Calculated properties

PtRh2Ti3 in P4/mmm by SOGGA11 → bulk modulus B 186 GPa
In2O8SnTe in Cmmm by SCAN+rVV10 → computed electronic band gap 1.23 eV
Au4CaPd6Y in Immm by r²SCAN+SOC → formation energy per atom -0.53 eV per atom
Zr2MoTiSi4 in Pm by MACE-MPA-0 (machine-learned potential) → atomic volume 16.1 Å³ per atom